{"compound": "RuAl/Hf₀.₅Zr₀.₅O₂/RuAl capacitor (polar Pca2_1 (001) film, (110) electrodes, short-circuited)", "system": "8 cation planes thick, ordered alloy, CsCl-type RuAl strained to fit the film, abrupt single-domain model, polarization counted from cubic fluorite, with 1/2 O added and 1/2 H added for each outermost cation at its top interface, polarized away from the top interface, at the interface that the polarization points toward", "method": "r2SCAN+rVV10", "remark": "not checked against measurements; the film reconstructed here", "areal density of O(film)–Al(electrode) contacts [per nm²]": 5.0, "minimum distance between O in the film and Al in the electrode [Å]": 1.83, "mean contact distance d(O_film–Al_electrode) [Å]": 1.92, "areal density of O(film)–Ru(electrode) contacts [per nm²]": 6.3, "minimum distance between O in the film and Ru in the electrode [Å]": 2.16, "mean contact distance d(O_film–Ru_electrode) [Å]": 2.30}